When CuMnTe2 in P-4m2 is calculated with DFT (LDA), the density of states within about 0.4 eV of the Fermi energy is 0.464 states/eV per atom, the DOS spin polarization near E_F is 67.88 % and the maximum site-projected spin moment is 3.861 Bohr magnetons.

We ran DFT-HSE06 on W9Tl2Si16 in P1 (widely separated impurity pair) (remark: doubtful: it includes the strain energy of another functional's geometry) and found that its pair binding energy (negative = bound) is -0.383 eV.

When RbSnInCl6 in P312 is calculated with PET-OMAD-S (machine-learned potential), the bulk modulus B is 13 GPa.

When the Lu_Pd defect in delta-Pd2Al3 (1 out of 12) is calculated with r2SCAN+SOC, the energy of substitution is 3.42 eV.

When the (10-11) face of ScCo6Ge4Si2 in P6/mmm (3.7 Å thick film) is calculated with PET-OMat-S (machine-learned potential), the γ_surf is 1.42 J/m2.

When the (001) face of IrPt in I4_1/amd (11.6 Å thick film) is calculated with DFT (LDA), the E_vac − E_F is 5.70 eV.

When Ba3Mg6CuAg2In3 in Fmm2 is calculated with SOGGA, the density of states within about 0.4 eV of the Fermi energy is 0.663 states/eV per atom.

We ran DFT-HSE06 on the (010) surface of BiGaSe3 in P21/m (11.7 Å film) and found that its calculated electronic band gap is 1.97 eV.